Crystal & Space group & System & Theory & Cell volume per atom [Å^3/atom] \\
\hline
GeSi2O6 & C2 & +0.5% biaxial strain in the (100) plane & rigid-ion Morse (force field) & 13.9 \\
Sr$_2$BiNbO$_6$ & Amm2 & - & GGA-PBEsol & 22.9 \\
ZrSiGe$_2$ & R3m & - & GGA-PBE & 25.2 \\
ordered Ga$_{0.75}$Al$_{0.25}$As$_{0.5}$Sb$_{0.5}$ & R3m & +2.25% (0001) biaxial strain & MACE-MPA-0 (machine-learned potential) & 27.7 \\
ordered Sn$_{0.2}$Si$_{0.8}$C & R3m & under 9 GPa & GGA-PBE & 11.1 \\
PdPtNi$_2$ & Pmm2 & - & SevenNet-0 (machine-learned potential) & 13.2 \\
BaAl$_2$B$_2$O$_7$ & R32 & - & CHGNet 0.3.0 (machine-learned potential) & 15.4 \\
γ-TiAl & P4/mmm & - & LDA & 15.4 \\